tetragonal GeHf2O8Si (space group I-4m2); DD-r²SCANH; theoretical band gap 8.08 eV
Ca5InSi2 (space group Fmmm), neutral Ca vacancy (7-fold site), 32-atom cell; MGGAC (remark: doubtful: the average over energy may be far from the value at the Fermi level itself, and can even change the other way); density of states within about 0.4 eV of the Fermi level 0.606 states/eV per atom
monoclinic Ni2PdPtSi4 (space group Pm); PBEsol; density of states within about 0.4 eV of the Fermi level 0.306 states/eV per atom; shear modulus (Hill average) 79.62 GPa; Young's modulus (Hill average) 209.0 GPa; highest zone-centre vibration of the computed cell 410.0 cm⁻¹; energy of mixing from PtNiSi2 and PdNiSi2 in the P21/m structure 0.529 meV/atom; Poisson's ratio (Hill average) 0.313
orthorhombic Br2CuLi4N(100) (space group Immm), 7.3-Å-thick slab; HISS+SOC; theoretical band gap 2.19 eV